Simulation summary

Q: What does HSE06 ΔSCF on r2SCAN+rVV10 geometries give for a surface N atom (bonded to 2 Si, and to C of the adsorbate; 0.3 Å below the adsorbate-free surface's top heavy atom; one of 2 alike) beside intact adsorbed aniline on bare β-Si$_{3}$N$_{4}$ (0001) surface (θ = 0.67 nm⁻²) (remark: its lab check passed, but had no case like this; the surface is metastable, as it has a lower form)?
A: The nitrogen 1s ionisation energy referred to the adsorbate-free surface's vacuum level after calibration against a single measured line is 402.99 eV and the N 1s binding energy shift relative to the substrate peak is 0.33 eV.

Q: What does TASK give for H interstitial near the amorphous Al$_{2}$O$_{3}$/amorphous InGa$_{3}$Zn$_{2}$O$_{8}$ interface (host a-Al$_{2}$O$_{3}$, depth from interface 1: 1.9 Å, bonded neighbors: 1 O at q = +1, 1 Ga at q = -1) (remark: one site in one model; one charge is only metastable; the H stays a proton, with its electrons on the stack's own atoms; the same calculation in HSE06 missed its lab check)?
A: The thermodynamic charge-state transition energy (+1/0) measured from the valence band top of amorphous InGa$_{3}$Zn$_{2}$O$_{8}$ is 3.21 eV.

Task: estimate the CCSD(T)//ωB97X-D3(BJ) result for gaseous CMe2 (name: dimethylcarbon) (remark: a ground state's spin is unsure).
Answer: electron affinity (adiabatic) 0.32 eV

Task: estimate the r2SCAN on HSE06 geometries result for interstitial silicon in zinc-blende SiGe (an ordered alloy, charge +1, spin 1/2, about C1 symmetry, nucleus: Ge with 3 Si at 2.37 to 2.44 Å and 1 Ge at 2.49 Å, 3.5 Å from the atom with the most spin) (remark: this charge is never the stable one; sensitive to the k-mesh).
Answer: integrated spin magnetization in the atom's Voronoi volume 0.110 electrons

Task: estimate the r2SCAN+rVV10 result for an MFM capacitor at 0 V (ferroelectric: tetragonal P4mm PbTiO$_{3}$ (001), both electrodes: Pd (001)) (16 cation planes thick, ending in TiO2 below and PbO above, fcc Pd strained to fit the film, abrupt single-domain model, polarized away from the top interface, planes counted from the interface that the polarization points away from) (remark: not checked against measurements).
Answer: cation ⟨q$_{Bader}$⟩ in cation layer 1 1.36 e, cation ⟨q$_{Bader}$⟩ in cation layer 2 2.31 e, cation ⟨q$_{Bader}$⟩ in cation layer 3 1.44 e, cation ⟨q$_{Bader}$⟩ in cation layer 4 2.32 e, cation ⟨q$_{Bader}$⟩ in cation layer 5 1.44 e and cation ⟨q$_{Bader}$⟩ in cation layer 6 2.32 e

Q: What does RPBE ΔSCF on r2SCAN+rVV10 geometries give for a C atom (bonded to 3 H and C; one of 2 alike) of intact adsorbed acetone on O-precovered Ru(0001) (0.25 ML, hcp sites, 2×2) (θ = 0.99 nm⁻²) (remark: not checked against measurements)?
A: The core-level C 1s binding-energy shift (relative to C bonded to 3 H and C in gaseous acetone, after adding the adsorbate-free surface's work function) is -1.09 eV.

Q: What does CCSD(T)//ωB97X-D3(BJ) give for gaseous GeOBr2 (name: dibromooxogermanium)?
A: The vertical ionisation energy (VIE) is 10.66 eV.

Task: estimate the transition-state theory on optB88-vdW//r2SCAN+rVV10 result for the reaction O-[C5H10F3Si]* + Ru(EtCp)2 → O-Ru(EtCp)* + [C5H10F3Si]EtCp (Ru(EtCp)2 = bis(ethylcyclopentadienyl)ruthenium) at a full inhibitor layer of (dimethylamino)dimethyl(3,3,3-trifluoropropyl)silane (bound by SiMe2(C2H4CF3)(NMe2) + H* → SiC5H10F3* + C2H7N; 0.7 per nm²) on methylated amorphous SiO2 (a model of SiOCH), with 2.8 Si-CH3 and 1.4 OH per nm² (1.45 nm² cell, gas at 10 Pa) (remark: not checked against measurements; a higher saddle may lie on the way; from a constrained structure, not a true saddle; one patch of a glass that a learned potential made; the slab may have a lower form; with estimated vibrations).
Answer: log10[k(250 °C)/s⁻¹] for the adsorbed precursor state reacting -20.0